Simulation summary

r2SCAN + T-matrix and Boltzmann transport gives a Mg<sub>C</sub> center in 3C-silicon carbide (space group #216) (q = +4, Mg displaced from the lattice site on relaxation, similar to a vacancy–interstitial complex, without phonon–carrier scattering) (remark: this method missed its lab check on dopants that give free carriers; the defect's scattering is probably a little low; may not be converged in the phonon mesh) a defect concentration for a 10% reduction in lattice thermal conductivity at 300 K of 1.8e+18 cm⁻³ and a defect concentration for a 50% reduction in lattice thermal conductivity at 300 K of 4e+19 cm⁻³.

r2SCAN-D4//ωB97X-D3(BJ) gives the gas-phase dissociative ionization e⁻ + PCl2(NEtMe) → PCl2 + NEtMe⁺ (rearranged) + 2 e⁻ (remark: not checked against measurements) a thermochemical threshold at 0 K of 8.14 eV.